First-principles data

Within DFT (PBEsol), Sc2AlN3 [P-3m1] (+2.4% biaxial strain in the (0001) plane, other dimensions held) is found to have a calculated band gap of 0.33 eV.